DFT results

Formula, Symmetry, Functional, Enthalpy of formation [eV per atom]
LiZnPS4, I-4, PET-OMat-S+D3(BJ) (machine-learned potential), -0.8
ScInAlN3, P3m1, LDA, -1.2
VNb3N4, P-6m2, r2SCAN, -1.3
Ru2Ge3, I4/mmm, r2SCAN, 0.0